a-InGaZnO4 at a low density of 4.75 g/cm³, O atom (neighbours Zn at 2.03 Å (which has 4 O), In at 2.06 Å (3 O), In at 2.08 Å (5 O); 5.52 Å from the defect) at an O vacancy holding one H (charge 0; as H on metal; the missing O was bonded to 1 In, 1 Ga and 1 Zn; nearest metals In at 2.1 Å, Zn at 2.1 Å, Ga at 3.0 Å, Ga at 3.5 Å and Zn at 3.7 Å) by HSE06 on r2SCAN geometries (remark: a learned potential made the glass; this form is never the stable one in HSE06) -> s contribution to the local spin moment in the PAW sphere 0.008 electrons, p contribution to the atom's net spin in its projector augmented-wave (PAW) sphere 0.109 electrons